Calculated properties

O dangling bond (backed by one Si) near the interface of SiO2 on Si(001), 3.8 Å into the amorphous SiO2 from interface 1, total charge 0, reaction: O-H + H′2 → O-H′ + HH′ by RPBE (remark: one path at one site in one model; the reactants have a lower arrangement; the same calculation in HSE06 missed its lab check) => ΔE_IS relative to a lone neutral passivated DB and H₂ gas 0.31 eV